DFT results

| Crystal | Space group | Theory | Bulk modulus [GPa] |
|---|---|---|---|
| Ga3Se2S | Cmcm | r²SCAN+rVV10 | 33 |